First-principles data

Compound; Symmetry; System; Theory; Remark; Result
rhombohedral Na3AuS2; R32, No. 155; -; HSE; -; ΔHf -0.79 eV/atom
cubic TaHfW2; Fm-3m, No. 225; same cell size and shape as TaNbW2; PET-MAD-S 1.6 (machine-learned potential); -; "isotropic shear modulus μ (Hill approximation) 56.04 GPa; E_VRH 153.8 GPa; c11 252.2 GPa; c12 175.8 GPa; c44 72.47 GPa; VRH Poisson's ratio 0.373"
monoclinic Ba2SrMgTe4; P2/m, No. 10; -; HSE; doubtful; me* 0.38 m_0
monoclinic Cd5HgS3TeSe2; Cm, No. 8; -1.6% biaxial strain parallel to (001); optPBE-vdW; doubtful: the gap is so narrow that the bands may be crossed or inverted; calculated energy band gap 0.13 eV